DFT results

Formula, System, Theory, CBM depth below vacuum [eV]
As2SeS2, sheet, BLYP, 3.37